DFT results

CuBr3 (copper bromide) (R-3m); PET-OMAD-S (machine-learned potential); min. optical phonon freq. at Γ (imag. as negative) 35.98 cm⁻¹
intermetallic HfAuGa (F-43m), biaxial ε∥ = +3%, (001) plane; TM; strain energy Es 17.40 meV atom⁻¹; mean biaxial stress (tension positive) 4.922 GPa
NbMoS3Se (P3m1), uniaxial strain ∥ [11-20]: +1.5%; rVV10; mean density of states in a window of roughly ±0.2 eV centred on EF 0.529 states/eV per atom; strain energy Es 2.031 meV atom⁻¹; applied uniaxial stress (σ > 0 for tension) 2.137 GPa
ZrSn2C3 (zirconium tin carbide) (Imm2); r2SCAN meta-GGA; V/N 16 A^3/atom